Calculated properties

Formula  Symmetry  Theory  Formation energy [eV/atom]
Ti₂NbAl₅  I4/mmm  r²SCAN  -0.44
CaCd₅As₄  P3̄m1  GGA-PBEsol  -0.30
Ba2SrTeS2  Cm  HSE06  -2.16
CaSnPbTe₃  Imm2  PET-OMAD-S (machine-learned potential)  -0.75